## CH3CCHC(CH2)O adsorbed on Si-terminated NiSi2(111)
r²SCAN+rVV10//rev-vdW-DF2 results
remark: the same calculation in rev-vdW-DF2 missed its lab check
ΔE_form with CH4, H2O and H2 gases as the energy reference: 4.80 eV

## zinc-blende SiGe, Pd substitutional on Si, an ordered alloy, net spin 0 μB at charge 0 and 1 μB at charge -1
HSE06 results
remark: the same atoms are lower as another defect; the spin is unsure; such energies were too low in their lab check
classical (Franck-Condon) emission energy for radiative electron capture at charge 0: 0.23 eV
Franck-Condon photoionization energy for electron release from charge -1: 0.53 eV
photon energy of vertical emission on hole capture at charge -1, if radiative: 0.56 eV
vertical hole photoionization energy of the defect in charge state 0: 0.86 eV

## reaction Al(CH3CH(CH2)CH3)* + H* → Al* + CH3CH(CH3)CH3* on Al-terminated θ-CuAl2(001)
harmonic transition-state theory on optB88-vdW//rev-vdW-DF2 results
remark: the same calculation in rev-vdW-DF2 missed its lab check on barriers
log10 of the backward rate constant in site⁻¹ s⁻¹ at 300 °C and unit coverages: -2.9

## the gas-phase reaction CuF2 → CuF + F
ωB97M(2)//PBE0-D3(BJ) results
BDE at 298 K: 333.0 kJ mol⁻¹

## H/Si(001)-(2×1), band of the Si-H stretch of SiH2 bonded to two Si (the lower in wavenumber of 2 such; one mode per cell) at the reacting site before the step H* + H* → H2(g) (with one atom from each of two neighbouring top atoms that aren't dimerised (SiH-H and GeH-H); each site atom also has an outer H), 2.4 nm² cell
r²SCAN+rVV10 results
mean length of the bonds involved in the stretch: 1.493 Å
axial component of the bond's Cartesian interatomic force constant: 15.9 eV/Å²

## monoclinic ZrO2 in P21/c, Mg on Zr's site, charge -1, spin 1/2, about C1 symmetry, nucleus: Zr with 7 O at 2.03 to 2.25 Å, 2.2 Å from the atom with the most spin
DD-PBE0 on HSE06 geometries results
remark: this charge is never the stable one; the isotropic part is numerically unsure by about 3 MHz; the isotropic part lacks core polarization
isotropic hyperfine parameter a for zirconium-91: 11.2 MHz

## gas-phase reaction Rh(thd)3 + H2 → RhH(thd)2 + Hthd, thd: 2,2,6,6-tetramethyl-3,5-heptanedionato
r²SCAN-D4//PBE0-D3(BJ) results
remark: not checked against measurements; oxidative addition wasn't searched
ΔH^‡ at 298 K for one step, referenced to isolated reactants: 159.4 kJ mol⁻¹

## indium-doped wurtzite AlN (8.33% of cation sites) with dopants only in alternate basal planes, stress-free, Al44In4N48 cell
r²SCAN results
remark: the same calculation in r2SCAN+rVV10 missed its lab check
high-frequency relative permittivity ε∞ perpendicular to c: 4.37
high-frequency relative permittivity ε∞ along c: 4.57

## aqueous equilibrium [SbCl3(H2O)] + Cl⁻ ⇌ [SbCl4(H2O)]⁻
ωB97M-V/SMD//B3LYP-D4 with 12 explicit outer waters results
remark: this method missed its lab check; the method's mean absolute error on like measurements is 1.8 log units
log10 of the complex formation constant at 25 °C: 0.2
standard reaction Gibbs energy at 25 °C: -1.2 kJ mol⁻¹

## H2O/2OH defect from one additional water molecule in amorphous In-Ga-Zn-O (cation composition 1:4:1), at a site beside a void where it rests at charge 0 as two hydroxyls, with O bonded to Ga at 1.90 Å, Zn at 2.08 Å, In at 2.38 Å, and O bonded to Zn at 1.96 Å, Zn at 2.11 Å, In at 2.28 Å, Fermi level at the conduction band minimum, against water vapour
r²SCAN results
remark: a learned potential made the glass; not checked against measurements, and a related check on crystals missed; without dispersion; one site in one model; includes a lasting rearrangement of the glass
ΔEf (charge 0): -0.86 eV

## cubic TaC (tantalum monocarbide) in No. 225, Cu diffusion by exchange with a vacancy, on Ta's site, paired with a vacancy of Ta, rich limits set by the pure elements or spontaneous vacancies, ignoring other compounds
RPBE on r²SCAN geometries results
remark: the same calculation in r2SCAN missed its lab check; diffusion in real samples may be far faster
activation energy for diffusion including vacancy formation in the tantalum-rich limit: 6.56 eV
activation energy for diffusion including vacancy formation in the carbon-rich limit: 6.15 eV

## F at the Σ13 (510)[001] STGB in bcc Mo, substituting for Mo 0.8 Å from the boundary plane, one solute atom per 0.76 nm²
r²SCAN results
remark: this method missed its lab check; the solute relaxes over 1 Å off that site
segregation energy ΔE_seg from a bulk Mo substitutional site (negative if bound): -2.91 eV

## hydroxyl-covered monoclinic HfO2(-111) with OH densities of 2.3 nm⁻² (terminal) and 2.3 nm⁻² (bridging), C atom (bonded to 2 H, C and Ru) of intact adsorbed (2,4-dimethylpentadienyl)(ethylcyclopentadienyl)ruthenium, coverage 0.76 per nm²
PBEsol ΔSCF on r²SCAN+rVV10 geometries results
remark: its lab check passed, but had no case like this
C 1s core-level binding energy (CLBE, from the surface's pre-adsorption vacuum level, aligned to one measured peak): 288.99 eV

## Hf0.5Zr0.5O2:Ca (Pca2₁, 3.12% cation-site substitution, 1.56% of O sites vacant for charge balance), (001) film at +2% biaxial strain, one quasi-random Zr16Hf15CaO63 cell
r²SCAN+rVV10 results
V per cation: 34.63 Å3
mean anion polar displacement (fluorite reference): 0.253 Å
mean in-plane stress (tensile positive): 8.1 GPa

## cyclo[CH(CH2CH3)CH2CH2CH2CH2] adsorbed on Ru(10-11)
optB88-vdW//rev-vdW-DF2 results
remark: the same calculation in rev-vdW-DF2 missed its lab check
energy of adsorption (negative = exothermic): -1.03 eV
formation energy with CH4(g) and H2(g) as reference states: 3.62 eV

## the reaction Ru(tmm)(CO)2* → Ru(CO)2* + tmm* on Ru/Si-terminated CsCl-type RuSi(110), tmm: trimethylenemethane
r²SCAN+rVV10//rev-vdW-DF2 results
remark: the same calculation in rev-vdW-DF2 missed its lab check; close to its periodic image, so may depend on the cell's size
ETS − EIS, with the adsorbed reactant as initial state: 1.37 eV